Simulation summary

surface reaction Al(C₂H₅)₃Br* → Al(C₂H₅)₃* + Br* on the Al-terminated γ-TiAl(110) surface
functional: RPBE//rev-vdW-DF2
remark: this method puts whole depositions too far uphill
reaction energy at infinite separation of the adsorbed species: 0.24 eV

elementary step SiHI* + * → SiH* + I* on NbSi₂(101̄2) with Si termination
functional: optB88-vdW//rev-vdW-DF2
remark: not checked against measurements
reaction energy at infinite separation of the adsorbed species: -0.70 eV

bare Si(001)-2×1 surface, reaction SnH4(g) → SnH3* + H* (dissociative adsorption) at neighbouring atoms of two dimers in one row (bare Ge and bare Ge), surface cell area 2.36 nm²
functional: RPBE//r2SCAN+rVV10
remark: not checked against measurements; a state with two lone dangling bonds may have a lower, spin-polarized form
energy of reaction, from isolated reactants to product: -0.96 eV

the reaction Ti(CH3)2* + H* → Ti(CH3)* + CH4* on Si-terminated C49-TiSi2(021) (axes a < c < b)
functional: RPBE//rev-vdW-DF2
remark: this method puts whole depositions too far uphill; a bond is so stretched that an adsorbate may be little more than its pieces
reaction energy at infinite separation of the adsorbed species: -0.48 eV

amorphous SiOCN with 11% H (modelled as Si40O40N18C10H14), reaction Si-N + H2O → Si-OH + H-N of one molecule with one Si-N bond, at one 1.75 Å bond picked for a low product, with the attacked Si bonded to 2 O and 2 N, and the leaving N to 3 Si at angles of 125° and 126° to the bond
functional: PBE0-D3(BJ) on r2SCAN+rVV10 geometries
remark: the same calculation in r2SCAN+rVV10 missed its lab check on reaction energies; the glass is a bond-switching model
ΔE_r with respect to the isolated gas molecule and the empty glass host (exothermic if < 0): -1.47 eV

porous organosilicate glass (SiCOH) with a CH3:Si ratio of 2:3 (Si₂₇C₁₈O₄₅H₅₄ model), reaction Si-O + H2O → Si-OH + H-O of one molecule with one Si-O bond, one typical bond, r = 1.62 Å, θ(Si–O–Si) = 141°, nearest neighbors of attacked Si: 3 O and 1 C, of leaving O: 2 Si
functional: rev-vdW-DF2 on r2SCAN+rVV10 geometries
remark: the same calculation in r2SCAN+rVV10 missed its lab check on reaction energies; the glass is a bond-switching model
ΔE_r with respect to the isolated gas molecule and the empty glass host (exothermic if < 0): 0.23 eV

the reaction Al(N(CH3)2)3* + Ni(tmeda)Cl2* → Al(N(CH3)2)3Cl* + Ni(tmeda)Cl* on Al/Ni-terminated NiAl(110), tmeda: tetramethylethylenediamine
functional: rev-vdW-DF2
remark: this method puts whole depositions too far uphill
reaction energy at infinite separation of the adsorbed species: -0.85 eV

elementary step CH₃N(CH)CH* + * → CH₃NCH* + CH* on Ir(111)
functional: r2SCAN+rVV10//rev-vdW-DF2
remark: not checked against measurements
reaction energy at infinite separation of the adsorbed species: -0.69 eV

hydroxylated monoclinic ZrO2(-111), with 4.5 bridging OH per nm², reaction [C4H11O3P]* + Ru(tmm)(CO)3 → [C4H11O3P]Ru(tmm)(CO)2* + CO (Ru(tmm)(CO)3 = tricarbonyl(trimethylenemethane)ruthenium) at a full inhibitor layer of butylphosphonic acid (bound by BuPO3H2 + OH* → PC4H10O3* + H2O; 4.5 per nm²), less one molecule per cell,, 1.33 nm² cell
functional: optB88-vdW//r2SCAN+rVV10
remark: not checked against measurements; the reference layer relaxed to a lower form
energy of the adsorbed products relative to the separated reactants: 1.14 eV
reaction energy from the separated reactants to the separated products: 1.45 eV

CH₃C* → CH₃* + C* on Si-terminated PtSi(011) (b < a < c setting)
functional: optB88-vdW//rev-vdW-DF2
remark: not checked against measurements; the surface itself rearranges
reaction energy at infinite separation of the adsorbed species: 0.43 eV

Ru(acac)2* → Ru(CH₃C(O)CHC(CH₂)O)(acac)* + H* on Ru(101̄5), acac: acetylacetonate
functional: RPBE//rev-vdW-DF2
remark: this method puts whole depositions too far uphill
reaction energy at infinite separation of the adsorbed species: -0.59 eV

OH-terminated amorphous Ta₂O₅ (4.7 OH nm⁻²), reaction [C4H9S]* + Ru(tmm)(CO)3 → [C4H9S]Ru(tmm)(CO)2* + CO (Ru(tmm)(CO)3 = tricarbonyl(trimethylenemethane)ruthenium) at a full inhibitor layer of butanethiol (bound by BuSH + OH* → C4H9S* + H2O; 3.1 per nm²), 1.27 nm² surface unit cell
functional: optB88-vdW//r2SCAN+rVV10
remark: not checked against measurements; one patch of a glass that a learned potential made; the slab has a lower form
energy of the adsorbed products relative to the separated reactants: 0.71 eV
reaction energy from the separated reactants to the separated products: 0.87 eV

the reaction MoO2Cl2* + SiH3* → MoO2Cl* + SiH3Cl* on Si-terminated tetragonal MoSi2(112)
functional: r2SCAN+rVV10//rev-vdW-DF2
remark: this method puts whole depositions too far uphill; the surface itself rearranges
reaction energy at infinite separation of the adsorbed species: 0.03 eV

elementary step Al(CH₃)₃* + * → Al(CH₃)₂* + CH₃* on Mo(111)
functional: RPBE//rev-vdW-DF2
remark: this method puts whole depositions too far uphill
reaction energy at infinite separation of the adsorbed species: 0.05 eV

the reaction chain-C6* → CCCCC* + C* on Si-terminated tetragonal WSi2(112), chain-C6: a chain of bare carbon atoms
functional: RPBE//rev-vdW-DF2
remark: not checked against measurements; the surface itself rearranges
reaction energy at infinite separation of the adsorbed species: 0.64 eV

bare TiN(100) slab, reaction [CH3O]* + Mo(NtBu)2(NMe2)2 → NMe2* + [CH3O]Mo(NtBu)2(NMe2) (Mo(NtBu)2(NMe2)2 = bis(tert-butylimido)bis(dimethylamido)molybdenum) at a full inhibitor layer of trimethoxy(propyl)silane (bound by Si(nPr)(OMe)3 → SiC5H13O2* + CH3O*; 1.7 per nm²), less one molecule per cell,, 1.78 nm² surface unit cell
functional: r2SCAN+rVV10
remark: not checked against measurements; in the adsorbed product the ligand only bridges to the surface
energy of the adsorbed products relative to the separated reactants: -0.51 eV

amorphous SiO₂ with a surface OH concentration of 4.1 per nm², reaction O-H* + (O)2Zr(C5H5)(NMe2)* → (O)3Zr(C5H5)* + HNMe2 (later ligand exchange; following O-H* + ZrCp(NMe2)3 → O-Zr(C5H5)(NMe2)2* + HNMe2 and then O-H* + O-Zr(C5H5)(NMe2)2* → (O)2Zr(C5H5)(NMe2)* + HNMe2; the grafted Zr is bonded to two O of the surface), surface cell area 1.45 nm²
functional: rev-vdW-DF2//r2SCAN+rVV10
remark: not checked against measurements; may be largely strain; one patch of a glass that a learned potential made
reaction energy to the separated products: 0.29 eV
ΔE(ads. products), pre-desorption reaction energy: -0.27 eV
energy of desorption of the gaseous product: 0.56 eV

amorphous Si₃N₄ surface with 4.3 NH₂ nm⁻² and 4.3 NH nm⁻², reaction [C2H3O2]* + Mo(cht)(CO)3 → [C2H3O2]Mo(cht)(CO)2* + CO (Mo(cht)(CO)3 = tricarbonyl(cycloheptatriene)molybdenum) at a full inhibitor layer of acetic acid (bound by AcOH + NH2* → C2H3O2* + NH3; 4.3 per nm²), less one molecule per cell,, 1.16 nm² surface unit cell
functional: r2SCAN+rVV10
remark: not checked against measurements; its edge-sharing tetrahedra may be unusually reactive; one patch of a glass that a learned potential made; the slab has a lower form
energy of the adsorbed products relative to the separated reactants: 0.18 eV

OH-terminated amorphous HfO₂ (6.7 OH nm⁻²), reaction HfCl4 → HfCl3* + Cl* at a full inhibitor layer of acetic acid (bound by AcOH + OH* → C2H3O2* + H2O; 6.7 per nm²), less one molecule per cell,, 1.19 nm² surface unit cell
functional: ωB97M-V//r2SCAN+rVV10
remark: not checked against measurements; one patch of a glass that a learned potential made
energy of the adsorbed products relative to the separated reactants: -0.77 eV

scission of chemisorbed COH into adsorbed CO and adsorbed H on CsCl-type RuSi(110) with Ru/Si termination
functional: RPBE//rev-vdW-DF2
remark: not checked against measurements
reaction energy at infinite separation of the adsorbed species: -1.50 eV

reaction Al(C2H5)3* + ScCp2Cl* → Al(C2H5)3Cl* + ScCp2* on Al/Sc-terminated Al3Sc(111)
functional: optB88-vdW//rev-vdW-DF2
remark: this method puts whole depositions too far uphill
reaction energy at infinite separation of the adsorbed species: 0.51 eV

(110) surface of silicon with every outermost atom terminated by a single hydrogen atom, etch step (*Si)(*SiH)2SiH + F2(g) → (*SiH)2SiHF + *SiF (F2 breaking the Si-Si back bond), 1.25 nm² supercell
functional: HSE06-D3(BJ)//r2SCAN+rVV10
remark: not checked against measurements
ΔE_rxn from isolated reactants to product: -6.91 eV

the reaction H2* → 2 H* on Cu(111)
functional: rev-vdW-DF2
remark: not checked against measurements
reaction energy at infinite separation of the adsorbed species: -0.37 eV

monolayer MoS2, with one top S in 16 missing, etch step SOCl2(g) → Cl (on 3 Mo) + SOCl (near the surface, with no covalent bond to it) (SOCl2 breaking its S-Cl bond), 1.40 nm² supercell
functional: HSE06-D3(BJ)//r2SCAN+rVV10
remark: not checked against measurements; the path was followed in a higher electronic state
ΔE_rxn from isolated reactants to product: -1.65 eV